Calculated properties

* Ce2S2Te [P-3m1], on the lattice of Lu2S2Te: DFT (PBEsol) calculated electronic band gap 0.00 eV
* TaAsP [P2/c], -0.8% uniaxial strain along [010]: HSE06 hybrid DFT calculated electronic band gap 0.00 eV
* In4GaP5 [I-4]: HISS calculated electronic band gap 2.11 eV; vs experiment: Ga0.2In0.8P (alloy, F-43m): band gap = 1.54 eV (single crystal, 300 K, direct, absorption)
* Fe5Sn [C2/m], spins ferromagnetic: vdW-DF2 calculated electronic band gap 0.00 eV
* HfScZn4 [P6_3mc]: HSE06 hybrid DFT calculated electronic band gap 0.00 eV
* Sc4In3N7 [I4/mmm], +0.5% biaxial strain in the (001) plane: r2SCAN meta-GGA calculated electronic band gap 0.89 eV
* TiMoCo6 [P-6m2], at 8 GPa: LAK calculated electronic band gap 0.00 eV
* C18H10Cl2P2O4 [P2_1/c]: HSE06+D3(BJ) calculated electronic band gap 0.00 eV
* K3Na2Br5 [I4/mmm]: HSE06 hybrid DFT calculated electronic band gap 5.29 eV
* Pd3V2S8 [P-3m1]: HSE06+D3(BJ) calculated electronic band gap 1.87 eV
* Cd8SeS3Te4 [C2], on the lattice of Hg8SeS3Te4: r2SCANh calculated electronic band gap 1.59 eV
* ErNiAs [F-43m]: HSEsol (remark: doubtful) calculated electronic band gap 0.58 eV